Computed values

compound; case; theory; remark; log K_eq at 25 °C
the aqueous equilibrium [Nb(SO4)(OH)3(H2O)2] + HSO4⁻ + H⁺ ⇌ [NbO(HSO4)(SO4)(H2O)3] + H2O; ligand, in any protonation state: sulfate; PBE0-D3(BJ)/SMD//B3LYP-D4 with 12 explicit outer waters; not checked against measurements, and ωB97M-V/SMD's mean absolute error on binding constants is 2.5 log units; -5.9
reaction [Mo(OH)4(H2O)2] + H3PO4 ⇌ [MoO(HPO4)(H2O)4] + H2O in aqueous solution; ligand, in any protonation state: phosphate; LC-ωPBE-D3(BJ)/SMD//B3LYP-D4 with no outer waters; not checked against measurements, and ωB97M-V/SMD's mean absolute error on binding constants is 9.3 log units; 7.0
aqueous equilibrium [MoO(OH)3(H2O)] + NO3⁻ + H⁺ ⇌ [MoO(NO3)(OH)2(H2O)2]; ligand, in any protonation state: nitrate; r2SCAN-D4/SMD//B3LYP-D4 with no outer waters and a literature proton hydration energy; not checked against measurements, and ωB97M-V/SMD's mean absolute error on binding constants is 9.3 log units; 0.1
reaction [TeF2(OH)2] + HF ⇌ [TeF3(OH)] + H2O in aqueous solution; -; PBE0-D3(BJ)/SMD//B3LYP-D4 with no outer waters; not checked against measurements, and ωB97M-V/SMD's mean absolute error on binding constants is 9.3 log units; 0.7